## Mn2Bi3 (No. 167)
r2SCAN results
average Bader volume per Mn atom: 14.9 Å3
average Bader volume per Bi atom: 34.3 Å3

## Ni5SiP (No. 123)
r2SCAN results
average Bader volume per Ni atom: 10.5 Å3
average Bader volume per Si atom: 11.3 Å3
average Bader volume per P atom: 12.5 Å3

## SrLa2MgRu (No. 123)
r2SCAN results
average Bader volume per Sr atom: 29.2 Å3
average Bader volume per La atom: 33.5 Å3
average Bader volume per Mg atom: 19.7 Å3
average Bader volume per Ru atom: 48.4 Å3

## YSc2Mg6 (No. 191)
r2SCAN results
average Bader volume per Y atom: 26.7 Å3
average Bader volume per Sc atom: 23.6 Å3
average Bader volume per Mg atom: 18.2 Å3

## TiV2PdN (No. 123)
r2SCAN results
average Bader volume per Ti atom: 9.6 Å3
average Bader volume per V atom: 10.7 Å3
average Bader volume per Pd atom: 22.8 Å3
average Bader volume per N atom: 10.2 Å3

## IrCuIn4 (No. 123)
r2SCAN results
average Bader volume per Ir atom: 25.2 Å3
average Bader volume per Cu atom: 17.3 Å3
average Bader volume per In atom: 21.1 Å3

## LaMgCu2 (No. 59)
r2SCAN results
average Bader volume per La atom: 24.2 Å3
average Bader volume per Mg atom: 9.1 Å3
average Bader volume per Cu atom: 25.0 Å3

## Ba3SrCo4O12 (Pmm2)
r2SCAN+U results
average Bader volume per Ba atom: 22.1 Å3
average Bader volume per Sr atom: 17.3 Å3
average Bader volume per Co atom: 6.5 Å3
average Bader volume per O atom: 12.4 Å3

## Nb2NiRh2 (No. 12)
r2SCAN results
average Bader volume per Nb atom: 13.5 Å3
average Bader volume per Ni atom: 12.9 Å3
average Bader volume per Rh atom: 17.1 Å3

## C36 Laves phase TiCo2
r2SCAN results
average Bader volume per Ti atom: 10.3 Å3
average Bader volume per Co atom: 13.5 Å3

## Cu5Au (No. 65)
r2SCAN results
average Bader volume per Cu atom: 11.4 Å3
average Bader volume per Au atom: 18.0 Å3

## MnFeZn2 (No. 139)
r2SCAN results
average Bader volume per Mn atom: 12.2 Å3
average Bader volume per Fe atom: 13.1 Å3
average Bader volume per Zn atom: 13.5 Å3

## HfNbSnC (No. 186)
r2SCAN results
average Bader volume per Hf atom: 13.5 Å3
average Bader volume per Nb atom: 14.2 Å3
average Bader volume per Sn atom: 25.3 Å3
average Bader volume per C atom: 12.8 Å3

## Ni8AlGe2 (Immm)
r2SCAN results
average Bader volume per Ni atom: 12.0 Å3
average Bader volume per Al atom: 5.2 Å3
average Bader volume per Ge atom: 12.7 Å3

## Ba6SbS2Cl3 (No. 12)
r2SCAN+rVV10 results
average Bader volume per Ba atom: 29.9 Å3
average Bader volume per Sb atom: 53.4 Å3
average Bader volume per S atom: 36.7 Å3
average Bader volume per Cl atom: 33.9 Å3

## MnSnO3 (No. 167)
r2SCAN+U results
average Bader volume per Mn atom: 11.1 Å3
average Bader volume per Sn atom: 9.6 Å3
average Bader volume per O atom: 12.8 Å3